[PBEsol+DMFT] orthorhombic InVO4, sheared by +1.5% between the [010] and [001] axes: maximum long-time d-shell magnetic moment in the paramagnetic phase = 0.000 Bohr magnetons, max. instantaneous d moment = 1.476 Bohr magnetons
[PBEsol+DMFT] TiS (P-6m2): maximum long-time d-shell magnetic moment in the paramagnetic phase = 0.067 Bohr magnetons, max. instantaneous d moment = 1.576 Bohr magnetons, ratio of the quasiparticle effective mass to the band mass = 1.241
[PBEsol+DMFT] CrFeCoGa (F-43m), on the lattice of CrFeCoSi: maximum long-time d-shell magnetic moment in the paramagnetic phase = 2.047 Bohr magnetons, max. instantaneous d moment = 2.430 Bohr magnetons
[PBEsol+DMFT] TiN (P-62m): maximum long-time d-shell magnetic moment in the paramagnetic phase = 0.190 Bohr magnetons, max. instantaneous d moment = 1.458 Bohr magnetons, ratio of the quasiparticle effective mass to the band mass = 1.194
[PBEsol+DMFT] Rh2CdCu3 (Cmmm): maximum long-time d-shell magnetic moment in the paramagnetic phase = 0.194 Bohr magnetons, max. instantaneous d moment = 1.156 Bohr magnetons, ratio of the quasiparticle effective mass to the band mass = 1.233
[PBEsol+DMFT] TaNb2Au6 (No. 166): maximum long-time d-shell magnetic moment in the paramagnetic phase = 0.097 Bohr magnetons, max. instantaneous d moment = 1.765 Bohr magnetons, ratio of the quasiparticle effective mass to the band mass = 1.082
[PBEsol+DMFT] Sc3Pd2Ga (No. 123): maximum long-time d-shell magnetic moment in the paramagnetic phase = 0.014 Bohr magnetons, max. instantaneous d moment = 0.753 Bohr magnetons, ratio of the quasiparticle effective mass to the band mass = 1.006
[PBEsol+DMFT] MnCuZn6 (No. 123), (001) in-plane biaxial strain of +1%: maximum long-time d-shell magnetic moment in the paramagnetic phase = 2.762 Bohr magnetons, max. instantaneous d moment = 3.026 Bohr magnetons
[PBEsol+DMFT] PtRh2Cu (No. 65): maximum long-time d-shell magnetic moment in the paramagnetic phase = 0.203 Bohr magnetons, max. instantaneous d moment = 1.270 Bohr magnetons, ratio of the quasiparticle effective mass to the band mass = 1.212
[PBEsol+DMFT] Ta3NbTi2C6 (No. 156): maximum long-time d-shell magnetic moment in the paramagnetic phase = 0.042 Bohr magnetons, max. instantaneous d moment = 1.652 Bohr magnetons, ratio of the quasiparticle effective mass to the band mass = 1.035
[PBEsol+DMFT] NiSiO3 (R3c): maximum long-time d-shell magnetic moment in the paramagnetic phase = 1.872 Bohr magnetons, max. instantaneous d moment = 1.906 Bohr magnetons
[PBEsol+DMFT] TiZr2Al (I4/mmm), on the lattice of ScZr2Al: maximum long-time d-shell magnetic moment in the paramagnetic phase = 0.286 Bohr magnetons, max. instantaneous d moment = 1.662 Bohr magnetons, ratio of the quasiparticle effective mass to the band mass = 1.101
[PBEsol+DMFT] BiCuO4 (No. 65), (001) in-plane biaxial strain of +1%: maximum long-time d-shell magnetic moment in the paramagnetic phase = 0.339 Bohr magnetons, max. instantaneous d moment = 0.991 Bohr magnetons, ratio of the quasiparticle effective mass to the band mass = 1.539
[PBEsol+DMFT] α-VIr (Cmmm), -2.4% uniaxial strain along [010]: maximum long-time d-shell magnetic moment in the paramagnetic phase = 0.272 Bohr magnetons, max. instantaneous d moment = 1.838 Bohr magnetons, ratio of the quasiparticle effective mass to the band mass = 1.313
[PBEsol+DMFT] YCoC2 (No. 38): maximum long-time d-shell magnetic moment in the paramagnetic phase = 0.140 Bohr magnetons, max. instantaneous d moment = 1.425 Bohr magnetons, ratio of the quasiparticle effective mass to the band mass = 1.270
[PBEsol+DMFT] γ′-Co4N, uniaxial strain ∥ [111]: +1%: maximum long-time d-shell magnetic moment in the paramagnetic phase = 1.719 Bohr magnetons, max. instantaneous d moment = 1.915 Bohr magnetons